Simulation summary

Compound, Space group, Case, Functional, Remark, Formation energy [eV]
Ga₅Al₂As₃Sb₄, Imm2, "neutral antisite aluminum on the arsenic sublattice (Al_As) (next to 1 Al and 3 Ga), 28-atom cell, from the pure elements", r2SCAN, doubtful, 2.6
MgHfNi₄, F-43m, "neutral interstitial hydrogen (Hᵢ), 24-atom cell, from the pure elements", N12, doubtful: it includes the strain energy of another functional's geometry, 0.4
Hf₂PdNi₉, P4/mmm, "neutral vacancy on the palladium sublattice (V_Pd), 48-atom cell, from the pure elements", SevenNet-l3i5 (machine-learned potential), -, 1.4
cubic potassium hexabromoiridate(IV), -, "neutral potassium self-interstitial (Kᵢ), 36-atom cell, from the pure elements", PBEsol, -, -2.5
Y₆TaNbO₁₄, C2/m, "neutral vacancy on the yttrium sublattice (V_Y) (site 3 of 3), 44-atom cell, from the pure elements", r2SCAN, -, 14.0
Sn₇Si₅, Pm, "neutral vacancy on the tin sublattice (V_Sn) (site 7 of 7), 24-atom cell, Si-rich", r2SCAN, doubtful, 3.1
plutonium tribromide, Cmcm, "neutral antisite bromine on the plutonium sublattice (Br_Pu), 24-atom cell, Br-rich", rVV10, -, -1.0
ZrRuAl, P31m, "neutral vacancy on the aluminum sublattice (V_Al), 27-atom cell, from the pure elements", HSE06, doubtful: it includes the strain energy of another functional's geometry, 3.0
Ag₃O, P-31m, "neutral vacancy on the silver sublattice (V_Ag), 24-atom cell, O-rich", PBEsol, -, 1.1
IrMnO4, I41md, "neutral O interstitial, 24-atom cell, from the pure elements", PBEsol, -, 2.8
ZnIn₅Te₈, C2, "neutral interstitial fluorine (Fᵢ), 28-atom cell, from the pure elements", LDA, doubtful: it includes the strain energy of another functional's geometry, -4.0
SrIn₆Ga₂, P4/mmm, "neutral interstitial hydrogen (Hᵢ), 36-atom cell, from the pure elements", PET-OMat-S (machine-learned potential), doubtful: it relaxed to a cell whose proportions differ from the given one's by over 8%, 0.5
Ga₈As₅Sb₃, P-4, "neutral antisite gallium on the antimony sublattice (Ga_Sb) (site 1 of 2), 32-atom cell, from the pure elements", WC, doubtful: it includes the strain energy of another functional's geometry, 1.2
La3IrPd2Sn3, P-62m, "neutral Sn interstitial, 27-atom cell, from the pure elements", AM05, doubtful: it includes the strain energy of another functional's geometry, 1.8
LaGeI, P-3m1, "neutral vacancy on the germanium sublattice (V_Ge), 24-atom cell, from the pure elements", LDA, doubtful: it includes the strain energy of another functional's geometry, 0.8
MgY₃Pd₂CuAl₂, Amm2, "neutral antisite copper on the palladium sublattice (Cu_Pd), 36-atom cell, from the pure elements", rMS-RPBEl, doubtful: it includes the strain energy of another functional's geometry, 1.3